First-principles data

amorphous InGaZnO_x (In/Ga/Zn molar ratio 3/2/1), O atom (bonded to 1 In, 1 Ga and 1 Zn at 1.94 to 2.03 Å), defect-free, quenched sample 3; LAK on r2SCAN geometries (remark: such values missed their lab check; a learned potential made the glass); C_Q(¹⁷O): 3.44 MHz